First-principles data

compound & symmetry & functional & result \\
\hline
RbAmPo2 & R-3m & r2SCAN+rVV10 & largest spin moment within a sphere 6.33 μB \\
RaCrS2 & P4/nmm & r2SCAN+rVV10 & largest spin moment within a sphere 3.33 μB \\
VAsO$_2$ & C2/m, #12 & r2SCAN+U & largest spin moment within a sphere 1.54 μB \\
PdHfF6 & R-3 & r2SCAN meta-GGA & largest spin moment within a sphere 1.47 μB \\
Sc2MoFe3 & P63/mmc & r2SCAN meta-GGA & largest spin moment within a sphere 2.37 μB \\
Np$_3$AgTl$_4$O$_{12}$ & Im$\bar{3}$m, #229 & r2SCAN+U & largest spin moment within a sphere 1.04 μB \\
BiMgSc2O6 & R3 & r2SCAN meta-GGA & largest spin moment within a sphere 0.17 μB \\
Rb$_2$MnSO$_4$F$_3$ & P2$_1$/c, #14 & r2SCAN+U & largest spin moment within a sphere 3.27 μB; mean spin splitting in the top 1 eV of filled states 0.001 eV; mean spin splitting in the bottom 1 eV of empty states 0.002 eV; best other order less best altermagnet 0.0 meV per magnetic atom \\
MnAg$_2$GeS$_4$ & Pna2$_1$, #33 & r2SCAN meta-GGA & largest spin moment within a sphere 4.17 μB; mean spin splitting in the top 1 eV of filled states 0.016 eV; mean spin splitting in the bottom 1 eV of empty states 0.012 eV; best other order less best altermagnet -1.0 meV per magnetic atom \\
TaMnCuO$_6$ & P4$_2$nm, #102 & r2SCAN+U & largest spin moment within a sphere 2.57 μB; best other order less best altermagnet -20 meV per magnetic atom \\
fresnoite-type Na$_2$VO$_8$P$_2$ & - & r2SCAN+U & largest spin moment within a sphere 0.71 μB; mean spin splitting in the top 1 eV of filled states 0.000 eV; mean spin splitting in the bottom 1 eV of empty states 0.003 eV; best other order less best altermagnet 0.0 meV per magnetic atom \\
WAmBa$_2$O$_6$ & C2/m, #12 & r2SCAN+U & largest spin moment within a sphere 5.32 μB \\
SnNpRb$_2$Te$_4$ & P2/m, #10 & r2SCAN+rVV10 & largest spin moment within a sphere 3.38 μB \\
Cr4RhPd & No. 216 & r2SCAN meta-GGA & largest spin moment within a sphere 2.44 μB; best other order less best altermagnet -13 meV per magnetic atom \\
C$_4$H$_6$Mn$_2$O$_6$ & P2$_1$/c, #14 & r2SCAN+U+rVV10 & largest spin moment within a sphere 4.25 μB; mean spin splitting in the top 1 eV of filled states 0.020 eV; mean spin splitting in the bottom 1 eV of empty states 0.025 eV; best other order less best altermagnet 0.0 meV per magnetic atom \\
NbCrO$_4$ & Pbcn, #60 & r2SCAN+U & largest spin moment within a sphere 2.37 μB; best other order less best altermagnet -25 meV per magnetic atom \\
SrFeP2O7 & P21/c & r2SCAN+U & largest spin moment within a sphere 3.40 μB; best other order less best altermagnet -0.5 meV per magnetic atom \\
Pt$_5$Ni$_5$Mo$_2$ & C2/m, #12 & r2SCAN meta-GGA & largest spin moment within a sphere 0.32 μB \\
Sr2MgIrO6 & Fm-3m & r2SCAN meta-GGA & largest spin moment within a sphere 1.11 μB \\
CsKNiI4 & No. 11 & r2SCAN+U+rVV10 & largest spin moment within a sphere 1.57 μB \\
U3Cu4Ge4 & Immm & r2SCAN meta-GGA & largest spin moment within a sphere 2.44 μB \\
ScGdO$_3$ & Imma, #74 & r2SCAN meta-GGA & largest spin moment within a sphere 6.84 μB \\
Bi$_2$VHf$_6$ & P$\bar{6}$2m, #189 & r2SCAN meta-GGA & largest spin moment within a sphere 0.72 μB \\
IrCuAsO$_6$ & C2/c, #15 & r2SCAN+U & largest spin moment within a sphere 0.74 μB; best other order less best altermagnet -4.6 meV per magnetic atom \\
MoSnCsF$_6$ & Imma, #74 & r2SCAN+U & largest spin moment within a sphere 1.72 μB; best other order less best altermagnet -0.4 meV per magnetic atom \\
KOsF6 & R-3 & r2SCAN meta-GGA & largest spin moment within a sphere 1.42 μB \\
Ta3CrGa2C2 & P3m1 & r2SCAN meta-GGA & largest spin moment within a sphere 2.06 μB \\
Y2MnAlC & P4/mmm & r2SCAN meta-GGA & largest spin moment within a sphere 3.02 μB \\
CoZr$_2$ & I4/mcm, #140 & r2SCAN meta-GGA & largest spin moment within a sphere 0.87 μB \\
Ce$_2$H$_2$I$_3$Cl & P3m1, #156 & r2SCAN+rVV10 & largest spin moment within a sphere 0.94 μB \\
CaMo$_2$O$_{10}$P$_2$ & C2/c, #15 & r2SCAN+U & largest spin moment within a sphere 1.52 μB; mean spin splitting in the top 1 eV of filled states 0.435 eV; mean spin splitting in the bottom 1 eV of empty states 0.16 eV \\
OsCaBr$_6$ & C2/m, #12 & r2SCAN+rVV10 & largest spin moment within a sphere 1.27 μB \\